Computed values

compound, system, method, remark, result
decomposition of surface-bound Ru(cyclo-CH2CHCHCHCHCH) to adsorbed Ru and adsorbed cyclo-CH2CHCHCHCHCH on ruthenium (0001), -, harmonic transition-state theory on RPBE//rev-vdW-DF2, "the path may rise further; only an estimate, as no saddle converged", "log₁₀ of the forward rate constant kf (s⁻¹) at 200 °C 2.5; log₁₀ of the forward rate constant kf (s⁻¹) at 300 °C 4.2; log₁₀ of the forward rate constant kf (s⁻¹) at 400 °C 5.4; log10 kb (s⁻¹ per site, unit coverages) at 300 °C 1.2"
the reaction AlH(CH3)2* → AlH(CH3)* + CH3* on Al-terminated Al3Ta(110), -, harmonic transition-state theory on optB88-vdW//rev-vdW-DF2, the same calculation in rev-vdW-DF2 missed its lab check on barriers, "log₁₀ of the forward rate constant kf (s⁻¹) at 200 °C 7.8; log₁₀ of the forward rate constant kf (s⁻¹) at 300 °C 8.8; log₁₀ of the forward rate constant kf (s⁻¹) at 400 °C 9.4; log10 kb (s⁻¹ per site, unit coverages) at 300 °C 9.6; log10 of the reactive sticking coefficient at 300 °C 0.0"
surface reaction Al(N(CH3)2)Cl2(ads) → Al(N(CH3)2)Cl(ads) + Cl(ads) on CoAl(110) with Al/Co termination, -, harmonic transition-state theory on RPBE//rev-vdW-DF2, -, "log₁₀ of the forward rate constant kf (s⁻¹) at 200 °C 12.0; log₁₀ of the forward rate constant kf (s⁻¹) at 300 °C 12.1; log₁₀ of the forward rate constant kf (s⁻¹) at 400 °C 12.2; log10 kb (s⁻¹ per site, unit coverages) at 300 °C 9.3; log10 of the reactive sticking coefficient at 300 °C 0.0"
"hydrogen abstraction from CH3CH2OH* by acac*, yielding CH3CH2O* and Hacac*, on Co(0001)", "Hacac: acetylacetone (enol), acac: acetylacetonate", harmonic transition-state theory on optB88-vdW//rev-vdW-DF2, the same calculation in rev-vdW-DF2 missed its lab check on barriers, "log10 k_fwd (s⁻¹ per site, unit coverages) at 200 °C 10.9; log10 k_fwd (s⁻¹ per site, unit coverages) at 300 °C 11.1; log10 k_fwd (s⁻¹ per site, unit coverages) at 400 °C 11.2; log10 kb (s⁻¹ per site, unit coverages) at 300 °C 10.5"
the reaction MoO2Br* → MoO2* + Br* on Mo(110), -, harmonic transition-state theory on optB88-vdW//rev-vdW-DF2, the same calculation in rev-vdW-DF2 missed its lab check on barriers; an earlier saddle may be higher, "log₁₀ of the forward rate constant kf (s⁻¹) at 200 °C 9.4; log₁₀ of the forward rate constant kf (s⁻¹) at 300 °C 9.9; log₁₀ of the forward rate constant kf (s⁻¹) at 400 °C 10.3; log10 kb (s⁻¹ per site, unit coverages) at 300 °C 5.9"
reaction Si(CH3)3(N(C(CH3)(NCH3))(CH3))* → Si(CH3)2(N(C(CH3)(NCH3))(CH3))* + CH3* on Ir(111), -, harmonic transition-state theory on optB88-vdW//rev-vdW-DF2, the same calculation in rev-vdW-DF2 missed its lab check on barriers, "log₁₀ of the forward rate constant kf (s⁻¹) at 200 °C 4.2; log₁₀ of the forward rate constant kf (s⁻¹) at 300 °C 5.5; log₁₀ of the forward rate constant kf (s⁻¹) at 400 °C 6.5; log10 kb (s⁻¹ per site, unit coverages) at 300 °C -5.3; log10 of the reactive sticking coefficient at 300 °C -0.3"
the reaction Ni(CH3C(CH2)CH3)(tmeda)Cl* → Ni(tmeda)Cl* + CH3C(CH2)CH3* on Al/Ni-terminated NiAl(110), tmeda: tetramethylethylenediamine, harmonic transition-state theory on rev-vdW-DF2, this method missed its lab check on barriers; further bonds break past the saddle, "log₁₀ of the forward rate constant kf (s⁻¹) at 200 °C 7.2; log₁₀ of the forward rate constant kf (s⁻¹) at 300 °C 8.3; log₁₀ of the forward rate constant kf (s⁻¹) at 400 °C 9.2; log10 kb (s⁻¹ per site, unit coverages) at 300 °C -2.3"
H loss from SiHN(C(CH3)(NCH3))(CH3)* to give SiN(C(CH3)(NCH3))(CH3)* + H* on the Co/Si-terminated (100) facet of CoSi, -, harmonic transition-state theory on RPBE//rev-vdW-DF2, -, "log₁₀ of the forward rate constant kf (s⁻¹) at 200 °C 9.3; log₁₀ of the forward rate constant kf (s⁻¹) at 300 °C 10.0; log₁₀ of the forward rate constant kf (s⁻¹) at 400 °C 10.5; log10 kb (s⁻¹ per site, unit coverages) at 300 °C 13.1"